{"formula": "Ta2Co5Si2O14", "sg": "P-1", "xc": "r²SCAN+U+rVV10", "maximum atomic magnetic moment μ_max [μB]": 2.60, "saturation magnetisation μ_0M_s [T]": 0.00, "magnetic energy difference ΔE = E_other − E_FM (lowest-energy other order) [meV per magnetic atom]": -3}